Simulation summary

Within DFT (LDA), monoclinic InGaAl4N6 (No. 6) (remark: doubtful) is found to have a hole mass (harmonic mean over directions) of 0.702 m_e.
The (11-20) surface plane of rhombohedral ordered In0.4Ga0.2Al0.4As (No. 160) (film thickness 8.3 Å) was studied in PBE+D3(BJ), where its electron affinity equals 3.9 eV.
Within DFT (r2SCAN), orthorhombic CdInGaSe4 (No. 16) (remark: doubtful) is found to have a hole mass (harmonic mean over directions) of 0.347 m_e.
Within PET-OMAD-S+D3(BJ) (machine-learned potential), monoclinic ordered W0.5Mo0.5SSe (No. 6) (remark: without LO-TO splitting) is found to have a highest zone-center phonon frequency of 429 cm-1.